First-principles data

PBEsol predicts that the band of the Si-Si stretch of Si bonded to three C and Si (mixed with the motion of the slab's own bonds; one mode per cell) at the reacting site after the step Si-H* + SiMe3(NMe2) → Si-SiMe3* + HNMe2 on (2×1)-reconstructed Si(100) surface with each dimer atom capped by a single H (supercell cross-section 1.2 nm²) (remark: the product may have lower forms; less sure, as it couples to atoms that were held) has a harm. freq. of 424 cm⁻¹. PBEsol predicts that the band of the antisymmetric Si-O stretch of OH bonded to Si (mixed with the bend of OH bonded to Si; motion of the slab's own bonds; one mode per cell) at the reacting site before the step O-H* + SiMe3Cl → O-SiMe3* + HCl on amorphous SiO2 with 4.1 OH/nm² (supercell cross-section 1.5 nm²) (remark: such values missed their lab check in r2SCAN+rVV10; one small patch, and a learned potential made the glass) has a harm. freq. of 1019 cm⁻¹. rev-vdW-DF2 predicts that the band of the N-H stretch of weakly hydrogen-bonded NH bonded to two Si (one mode per cell) at the reacting site before the step N-MoF5* + N2H4 → N-MoF4(NHNH2)* + HF (earlier: MoF6 binds at N-H and loses F as HF; one surface proton had also moved) on β-phase Si3N4 (0001) surface with areal densities of 6.0 NH2/nm² and 6.0 NH/nm² (supercell cross-section 1.5 nm²) (remark: such values missed their lab check in r2SCAN+rVV10) has a harm. freq. of 3223 cm⁻¹.